Computed values

HLE17 gives Cs3InP2 (Ibam) (remark: doubtful) a harmonic average of the effective mass of holes over crystal directions of 1.894 m_0.